DFT results

F7LiSc2 [I-4m2, no. 119] by DFT-r2SCAN -> modulus of rigidity (G) 30 GPa, Young's modulus (Y) 76 GPa
FeSi2 [P4/mmm] by DFT-r2SCAN -> modulus of rigidity (G) 140 GPa, Young's modulus (Y) 340 GPa [experiment: FeSi2 (Cmce): Young's modulus 205 GPa]
BeCo4Ga2Ti [P4/mmm, no. 123] by DFT-r2SCAN -> modulus of rigidity (G) 111 GPa, Young's modulus (Y) 274 GPa
CaNa3Nb4O12 [Pm, no. 6] by r²SCAN+rVV10 -> modulus of rigidity (G) 96 GPa, Young's modulus (Y) 237 GPa
HgMn2O9Sr4 [P321, no. 150] by r²SCAN+U -> modulus of rigidity (G) 58 GPa, Young's modulus (Y) 147 GPa
CaHMnP [P4/nmm, no. 129] by DFT-r2SCAN -> modulus of rigidity (G) 42 GPa, Young's modulus (Y) 100 GPa
BeGeLi2S4 [I-4, no. 82] by DFT-r2SCAN -> modulus of rigidity (G) 27 GPa, Young's modulus (Y) 69 GPa
GaSeSi [R-3m, no. 166] by r²SCAN+rVV10 -> modulus of rigidity (G) 26 GPa, Young's modulus (Y) 64 GPa
OS4Zn5 [I-4, no. 82] by r²SCAN+rVV10 -> modulus of rigidity (G) 37 GPa, Young's modulus (Y) 97 GPa
LiMgO6TiW [R3, no. 146] by r²SCAN+rVV10 -> modulus of rigidity (G) 101 GPa, Young's modulus (Y) 253 GPa
CsCuO [Cmcm, no. 63] by r²SCAN+U -> modulus of rigidity (G) 7 GPa, Young's modulus (Y) 20 GPa
As2CdMgZn [P3m1, no. 156] by r²SCAN+rVV10 -> modulus of rigidity (G) 24 GPa, Young's modulus (Y) 63 GPa
Ag4HgP12 [P2_1/c, no. 14] by DFT-r2SCAN -> modulus of rigidity (G) 27 GPa, Young's modulus (Y) 71 GPa
Bi2O2S [Pnnm, no. 58] by DFT-r2SCAN -> modulus of rigidity (G) 30 GPa, Young's modulus (Y) 77 GPa
CoFeNi2 [P4/mmm, no. 123] by DFT-r2SCAN -> modulus of rigidity (G) 88 GPa, Young's modulus (Y) 230 GPa
NaSbSe2 [R-3m, no. 166] by r²SCAN+rVV10 -> modulus of rigidity (G) 26 GPa, Young's modulus (Y) 65 GPa